Calculated properties

Compound & Space group & Case & Theory & Remark & net magnetic moment of the simulation cell (spin only) [μB] & Maximum atom-resolved spin moment [μB] \\
\hline
wolframite-type MgMoO$_{4}$ & - & $\mathrm{Hf_{Mo}}$ center, 1 out of 4 & r2SCAN+rVV10 & - & 2 & 0.711 \\
Sc3MoO6 & R-3 & La substituting for Sc, 1 in 12 & DFT-PBEsol & - & 12 & 1.712 \\
stannite Cu2ZnGeS4 & I-42m & As substituting for Ge, 1 in 5 & r2SCAN+rVV10 & - & 1 & 0.118 \\
CaV$_{2}$O$_{6}$ & #12 & $\mathrm{Ga_{V}}$ center, 1 out of 6 & DFT-r2SCAN & - & 2 & 0.962 \\
ordered K$_{0.5}$Na$_{0.5}$TaO$_{3}$ & #38 & $\mathrm{Sn_{Ta}}$ center, 1 out of 6 & DFT-PBEsol & doubtful & 0.435 & 0.037 \\
CrPO$_{5}$ & #9 & $\mathrm{W_{Cr}}$ center, 1 out of 4 & r2SCAN+rVV10 & - & 4 & 1.598 \\
Ge$_{3}$N$_{4}$ & #141 & $\mathrm{Bi_{Ge}}$ center (4-fold site), 1 out of 12 & DFT-PBEsol & doubtful & 0.206 & 0.032 \\
SrIn$_{2}$N$_{2}$ & #194 & $\mathrm{V_{In}}$[0] center, supercell of 40 atoms & HLE17 & doubtful: the moment doesn't fit the electron count, so bands are partly filled on this k-mesh & 1.188 & 0.315 \\
Tl$_{2}$ZrF$_{6}$ & #164 & $\mathrm{Cd_{Tl}}$ center, 1 out of 6 & HLE17 & - & 1 & 0.418 \\
K$_{4}$CdCl$_{6}$ & #167 & $\mathrm{V_{Cl}}$[0] center, supercell of 44 atoms & DFT-PBEsol & - & 1 & 0.258 \\
laitakarite (Bi$_{4}$Se$_{3}$) & - & $\mathrm{Fe_{Bi}}$ center (3-fold site), Fe doping level: 25% & DFT (LDA) & doubtful: the moment doesn't fit the electron count, so bands are partly filled on this k-mesh & 2.205 & 2.304 \\
ordered Hf$_{0.25}$Zr$_{0.75}$SSe & #1 & $\mathrm{V_{Se}}$[0] center (site 4 of 4), supercell of 24 atoms & DFT-r2SCAN & doubtful: the moment doesn't fit the electron count, so bands are partly filled on this k-mesh & 1.714 & 0.248 \\
MgVO$_{3}$ & #63 & $\mathrm{Zn_{V}}$ center, Zn doping level: 12.5% & PBEsol+U & - & 5 & 1.045 \\
ScGe$_{2}$TaO$_{8}$ & #82 & $\mathrm{Ta_{Ge}}$[0] center (site 1 of 2), supercell of 24 atoms & DFT (LDA) & - & 0.982 & 0.490 \\
Lu2S2Te & Immm & P substituting for S, 1 in 10 & DFT-r2SCAN & - & 1 & 0.414 \\
Ag2AlBSe4 & I-4 & Br substituting for Se, 1 in 16 & DFT (LDA) & doubtful: the moment doesn't fit the electron count, so bands are partly filled on this k-mesh & 0.766 & 0.129 \\
ordered W$_{0.25}$Mo$_{0.75}$Se$_{1.75}$Te$_{0.25}$ & #156 & $\mathrm{In_{W}}$ center, 1 out of 4 & r2SCAN+D3(BJ) & doubtful & 0.111 & 0.020 \\
Sr$_{3}$Sn$_{2}$O$_{7}$ & #63 & $\mathrm{As_{O}}$ center (site 1 of 4), 1 out of 28 & DFT-PBEsol & - & 1 & 0.408 \\
RbTbCdTe3 & Cmcm & neutral Te vacancy (4-fold site), 36-atom cell & r2SCAN0 & not the ground state & 36 & 5.916 \\
CaMoO$_{4}$ & #15 & $\mathrm{Ge_{Mo}}$ center, 1 out of 4 & r2SCAN-L & - & 2 & 0.598 \\
Rb$_{2}$CoI$_{4}$ & #11 & $\mathrm{V_{I}}$[0] center (site 1 of 3), supercell of 28 atoms & rSCAN & - & 11 & 2.451 \\
ordered In$_{0.2}$Ga$_{0.2}$Al$_{0.6}$As & #8 & $\mathrm{V_{As}}$[0] center (site 2 of 5), supercell of 30 atoms & DFT-r2SCAN & doubtful & 0.333 & 0.044 \\
CuZn$_{2}$P$_{2}$O$_{8}$ & #2 & $\mathrm{V_{Zn}}$[0] center, supercell of 26 atoms & DFT-r2SCAN & - & 0.000 & 0.000 \\
ZnIrF$_{6}$ & #148 & $\mathrm{Nb_{Ir}}$ center, 1 out of 4 & DFT-r2SCAN & - & 2 & 0.401 \\